Simulation summary

full-Heusler Fe2MnGe by r²SCAN → reflectance (450 nm) 51 %, reflectance (550 nm) 53 %, reflectance (633 nm) 58 %, reflectance (650 nm) 58 %
C15H11NO2 in #2 by r2SCAN + spin-orbit coupling → valence spin splitting 0.00 meV, valence spin splitting coefficient α 0.00 eV Å, conduction spin splitting 0.00 meV, conduction spin splitting coefficient α 0.00 eV Å
ThMgSn in I4/mmm by r²SCAN → resistivity times mean free path along worst axis 54.4 ×10⁻¹⁶ Ω m²
Pb2NiUS5 in #36 by HSE → theoretical band gap 0.93 eV